Calculated properties

[DFT-r2SCAN] kyawthuite (BiSbO4): orientation-averaged linear CTE (1000 K) = 10.5 ppm/K